First-principles data

[hybrid DFT (HSE06)] HfZrSn intermetallic (Pnma, no. 62), (100) face, 11.7 Å film (remark: doubtful: it includes the strain energy of another functional's geometry): E_surf = 1.78 J/m2
[hybrid DFT (HSE06)] LaAu3Al3 intermetallic, (100) thin film, about 9 Å thick (on the ordered crystal's own axes): N(E) within ~0.2 eV of EF = 0.355 states/eV per atom
[hybrid DFT (HSE06)] Ti4NbGa3 intermetallic (I4/mmm, no. 139): computed band gap Eg = 0.00 eV
[rVV10] vanadyl molybdate (VMoO5) (P4/n, no. 85), antimony-on-vanadium substitution, 1 in 4: N(E) within ~0.4 eV of EF = 0.131 states/eV per atom, spin polarization near the Fermi level = 77.32 %, total spin magnetic moment of the cell = 2 μB, largest on-site spin moment = 0.491 μB
[hybrid DFT (HSE06)] Rh8Pd intermetallic (I4/mmm, no. 139), (100) face, 8.0 Å film: computed band gap Eg = 0.00 eV
[hybrid DFT (HSE06)] potassium calcium chloride (KCaCl3) (Cmcm, no. 63), neutral vacancy on the calcium sublattice, 30-atom cell: total spin magnetic moment of the cell = 2 μB
[hybrid DFT (HSE06)] Y4Ni2InSn4 intermetallic (P-1, no. 2), neutral vacancy on the tin sublattice (3-fold site), 33-atom cell: N(E) within ~0.4 eV of EF = 0.349 states/eV per atom
[SevenNet-0+D3(BJ) (machine-learned potential)] As4O2Se3S (Cm, no. 8): V/N = 20.5 Å³/atom
[optB88-vdW] Si4CSn3 (Pmm2, no. 25): N(E) within ~0.4 eV of EF = 0.175 states/eV per atom
[BLYP] CoRh2Se2S2 (Imma, no. 74) (remark: doubtful: it includes the strain energy of another functional's geometry): formation enthalpy = -0.35 eV atom⁻¹
[hybrid DFT (HSE06)] Ca2RhZn3 intermetallic (P63/mmc, no. 194), (10-10) face, 9.2 Å film: N(E) within ~0.2 eV of EF = 0.436 states/eV per atom
[HSE12s] nickel tantalate (NiTa2O6) (P42/mnm, no. 136), (100) face, 7.1 Å film: E_vac − E_CBM = 4.68 eV